- Si [Fd-3m], interstitial O at the Frank partial of interstitial type, Burgers vector 1/3⟨111⟩, line along ⟨110⟩, fault plane (111), core structure: 5/7 ring, with every atom fourfold, one defect per 15.4 Å of line: r²SCAN (remark: this method missed its lab check) Eb to the dislocation (q = 0, Eb > 0 attractive) 1.39 eV
- electron-induced dipolar dissociation of gaseous B(CF3)Cl2 into Cl⁻ and B(CF3)Cl⁺: CCSD(T)//ωB97X-D3(BJ) (remark: not checked against measurements) thermodynamic threshold energy at 0 K 9.86 eV
- amorphous In-Ga-Zn oxide (In:Ga:Zn = 10:1:1), Ga atom (bonded to 4 O; 3.84 Å from the defect) at an O vacancy (charge 0; the missing O was bonded to 3 In; nearest metals In at 1.4 Å, In at 2.1 Å, In at 2.2 Å, In at 3.2 Å and In at 3.6 Å): LAK on r²SCAN geometries (remark: such values missed their lab check; a learned potential made the glass) ⁷¹Ga quadrupole coupling C_Q (eQV_zz/h) -10.6 MHz
- a free-standing (001) film of 4 cation layers cut from monoclinic (P21/c) Hf0.5Zr0.5O2, Hf and Zr in alternate planes, in-plane lattice relaxed, with areas as cut, bare: HSE06 on r²SCAN+rVV10 geometries (remark: not checked against measurements; the film left that phase as it relaxed, and what it became depends on the search; the k-mesh can miss a band edge) ionisation energy (mean of both faces) 9.20 eV, average electron affinity (EA) of the top and bottom surfaces 3.12 eV, computed band gap (counting any surface states) 6.08 eV
- clean Cu(111) surface, reaction Hf(OtBu)4 → C16H35HfO4* + H* (by C-H scission; Hf(OtBu)4 = tetrakis(tert-butoxo)hafnium) at a full inhibitor layer of aniline (bound by aniline → C6H6N* + ½ H2; 5.4 per nm²), less one molecule per cell,, supercell area 1.48 nm², p_gas = 10 Pa: transition-state theory on optB88-vdW//r²SCAN+rVV10 (remark: not checked against measurements; with estimated vibrations) Arrhenius activation energy of the reaction from the adsorbed state at 250 °C 3.07 eV, log10 of the rate constant from the adsorbed state in s⁻¹ at 250 °C -18.0, log kb (base 10, backward reaction, s⁻¹) at 250 °C 9.1, log10 of the reaction probability per impingement at T = 250 °C -28.7
- amorphous In-Ga-Zn oxide (In:Ga:Zn = 1:3:2), O atom (bonded to 1 In, 2 Ga and 1 Zn; to 2 In and 2 Ga without the defect; 3.39 Å from the defect) at an O vacancy (charge +2; the missing O was bonded to 1 In, 1 Ga and 1 Zn; nearest metals Zn at 2.4 Å, In at 2.5 Å, Ga at 2.8 Å, Zn at 3.1 Å and Zn at 3.3 Å): r²SCAN (remark: such values missed their lab check; a learned potential made the glass) ¹⁷O NMR quadrupolar coupling parameter C_Q 2.88 MHz, EFG asymmetry parameter η 0.43
- 3C-gallium(III) phosphide, V(Ga)–O(P) center, lowest-energy structure taken separately for each charge: DD-r²SCAN (remark: not checked against measurements) acceptor ionization energy (0/-) 0.57 eV, rate of change with pressure of ET − EV for the (0/-1) level -11 meV/GPa, d[EC − ε(0/-1)]/dP -7 meV/GPa
- ZB indium(III) arsenide, H(i): DD-RSH-CAM dNN(H–As) at q = +1 1.50 angstrom
- the gas-phase dissociation TiCpMe3⁻ → TiCpMe2⁻ + CH3: ωB97M-V//ωB97X-D3(BJ) (remark: not checked against measurements) 0 K dissociation energy 2.44 eV
- the gas-phase reaction CH3C(CH2)NCCH2 → CH3CCH2 + CH2CN: a collision-limit estimate on r²SCAN-D4//PBE0-D3(BJ) with Lindemann falloff (remark: not checked against measurements) log k upper limit (base 10, k in s⁻¹) at 300 °C and 100 Pa N2 -3.9
- NiZr2As2 [P63/mmc], after r2SCAN structural relaxation: HSE06 + Boltzmann transport with a constant mean free path (remark: not checked against measurements) orbital MR (B ⊥ I, Bλ = 100 T nm, three-axis average) 3.5 %, orbital MR (B ⊥ I, Bλ = 1000 T nm, three-axis average) 120 %, three-axis-averaged longitudinal orbital magnetoresistance at Bλ = 100 T·nm 1.6 %, three-axis-averaged longitudinal orbital magnetoresistance at Bλ = 1000 T·nm 24 %
- amorphous-phase Ga2O3, O atom (bonded to 4 Ga at 1.93 to 2.10 Å), quenched, defect-free, sample ID 3: r²SCAN with semicore states (remark: such values missed their lab check; a learned potential made the glass) ¹⁷O NMR quadrupolar coupling parameter C_Q 3.40 MHz
- polar orthorhombic (Pca21) ZrO2 with Ce on 6.25% of the cation sites, clamped to the polar phase's (001) plane at 0% biaxial strain, in its own lowest orientation, one quasi-random Zr30Ce2O64 cell: HSE06 on r²SCAN+rVV10 geometries (remark: not checked against measurements) energy relative to the polar o-phase (Pca2_1) film 0.0 meV per formula unit
- arsenic(III) selenide [C2/m], W(i): r²SCAN+rVV10 with HSE06 band edges (remark: a lower state may be missing; a charge may not be stable; a further charge may be stable; this method missed its lab check) most positive stable charge 5 e, q_min (lowest stable charge state) -2 e
- gaseous GaCl2(NMe2): PBE0-D3(BJ) μ 2.67 D, energy of the highest occupied molecular orbital -6.91 eV, computed HOMO-LUMO energy gap 5.74 eV, E_ZPVE 222.9 kJ mol⁻¹, S°_298 392 J/(mol K), harmonic ν̃ of the most intense IR band 2996 cm-1
- second transition state in the aqueous cleavage of the Si-C bond of Si(OH)3-CH(SiH3)2 (a cluster model of SiC or SiCO) by water, 3 further explicit waters, in pure water, associative path; at this point: Si-C breaks and 3 H transfers: ωB97M-V/SMD//B3LYP-D4 Wiberg index of the scissile Si–C bond to the leaving group 0.16, partial charge on the central Si from IAO population analysis 1.90 e, IAO partial charge of the leaving carbon atom -1.39 e
- the gas-phase dissociative ionization e⁻ + WH2F4 → WHF4⁺ + H + 2 e⁻: ωB97M-V//ωB97X-D3(BJ) (remark: not checked against measurements) thermodynamic threshold energy at 0 K 11.06 eV
- amorphous silicon oxycarbide with 9% C and no H (modelled as Si42C10O64), one Ar atom, at one cell's lowest site, centred 3.33 Å from the nearest atom of the undisturbed glass, closest contact Ar to O 3.33 Å: r²SCAN+rVV10 (remark: not checked against measurements; the glass is a bond-switching model) E_sol (vs. free gas, < 0 if bound) -0.27 eV, zero-point energy correction to the solution energy 0.01 eV
- amorphous InGaZnO4 with 6.9 OH per nm², reaction O-H* + HfCl4 → O-HfCl3* + HCl at a full inhibitor layer of (dimethylamino)trimethylsilane (bound by SiMe3(NMe2) + H* → SiC3H9* + C2H7N; 3.4 per nm²), less one molecule per cell,, 1.16 nm² cell: HSE06-D3(BJ)//r²SCAN+rVV10 (remark: not checked against measurements; from a constrained structure, not a true saddle; one patch of a glass that a learned potential made; the slab has a lower form; the top may be a constrained point on the way into the layer) transition-state energy referenced to the reactants at infinite separation -0.42 eV, increase in TS energy caused by the inhibitor, relative to the uninhibited surface, each at its best site 1.47 eV
- porous OSG (SiCOH) with CH3/Si = 2/3 (Si27C18O45H54 cell), reaction Si-O + H2O → Si-OH + H-O of one molecule with one Si-O bond, at one 1.63 Å bond in a bridge with Si–O–Si angle 160°, chosen for an energetically low product, nearest neighbours 3 O and 1 C for the attacked Si and 2 Si for the leaving O: r²SCAN+rVV10 (remark: barely checked against measurements; the glass is a bond-switching model; probably about 0.2 eV too low, to judge by coupled cluster on molecules) energy of the activated complex relative to the free gas and the bare glass 1.40 eV, barrier height from the molecule's lowest-energy configuration adjacent to the bond 1.68 eV
- Ga-Gd co-doped wurtzite AlN with 8.33% Ga and 8.33% Gd on the cation sites, unstressed single-domain crystal, disorder represented by a single Al40Ga4Gd4N48 quasirandom cell: r²SCAN (remark: the same calculation in r2SCAN+rVV10 missed its lab check) d33 piezoelectric coefficient 5.8 pm/V, d31 piezoelectric coefficient -2.5 pm/V, d15 piezoelectric coefficient -3.6 pm/V, effective thin-film piezoelectric constant d33,f, clamped in plane, along c 4.25 pm/V
- cyclo[C(CH2)CHCHCHCHCH] adsorbed on Mo(110) precovered with 9.1 O per nm², 1.75 nm² cell: rev-vdW-DF2 nearest-neighbour C_ads–Mo_surf distance 2.16 angstrom, longest C-C bond length in the adsorbate 1.47 angstrom
- gas-phase reaction Hf(N(CH3)2)4 → Hf(N(CH3)2)3(CH3N) + CH3: rev-vdW-DF2//PBE0-D3(BJ) (remark: not checked against measurements) reaction enthalpy ΔrH at T = 298 K 323.5 kJ mol⁻¹
- one added water molecule (whole or as two hydroxyls) in amorphous In-Ga oxide (In:Ga = 2:1), at a site beside a void where it rests at charge 0 as two hydroxyls, with O bonded to Ga at 2.00 Å, In at 2.18 Å, In at 2.24 Å, and O bonded to In at 2.27 Å, In at 2.27 Å, In at 2.39 Å, Fermi level at the conduction band minimum, against water vapour: HISS (remark: a learned potential made the glass; not checked against measurements, and a related check on crystals missed; without dispersion; one site in one model) energy of formation for charge state 0 -1.18 eV
- perovskite SrTiO3 with 1 Hf for Ti in 4 formula units, (111) film at +2% biaxial strain, space group P1: DD-PBE0 on r²SCAN+rVV10 geometries (remark: not checked against measurements; for one orientation of the dopants) computed band gap 4.14 eV
- Σ3 (111)[1-10] symmetric tilt grain boundary in CsCl-type NiAl: RPBE (remark: not checked against measurements) EGB 0.688 J/m^2
- the gas-phase dissociation SbH2(OMe)⁻ → SbH2⁻ + OCH3: ωB97M-V//ωB97X-D3(BJ) (remark: not checked against measurements) 0 K dissociation energy 1.36 eV
- P–Te pair (neutral atoms, isolated), lowest-lying state found, unrestricted orbitals: scalar-relativistic r²SCAN expectation value of S² at a separation of 0.25 Å 0.75, expectation value of S² at a separation of 0.3 Å 0.75, expectation value of S² at a separation of 0.35 Å 0.75, expectation value of S² at a separation of 0.4 Å 1.15, expectation value of S² at a separation of 0.45 Å 3.75, expectation value of S² at a separation of 0.5 Å 3.75
- gas-phase dissociative ionization e⁻ + Hdmae → CH2NMe2⁺ + CH2OH + 2 e⁻, parent molecule: 2-dimethylaminoethanol: PBE0-D3(BJ)//ωB97X-D3(BJ) thermodynamic threshold energy at 0 K 8.84 eV
- gas-phase dissociative electron attachment e⁻ + Ga(allyl)Me2 → Ga(allyl)Me + CH3⁻: CCSD(T)//ωB97X-D3(BJ) (remark: not checked against measurements) thermodynamic threshold energy at 0 K 3.17 eV
- gas-phase reaction YCl3(C2H4) → YCl3 + C2H4: CCSD(T)//PBE0-D3(BJ) (remark: not checked against measurements) BDE_298 77.6 kJ mol⁻¹
- the reaction N(CH3)2* → CH3N* + CH3* on Al-terminated γ-TiAl(110): harmonic transition-state theory on optB88-vdW//rev-vdW-DF2 (remark: the same calculation in rev-vdW-DF2 missed its lab check on barriers) log10 of the forward rate constant in s⁻¹ at 200 °C -5.1, log10 of the forward rate constant in s⁻¹ at 300 °C -1.8, log10 of the forward rate constant in s⁻¹ at 400 °C 0.5, log10(k_rev/s⁻¹) at 300 °C, per site at unit coverages -9.2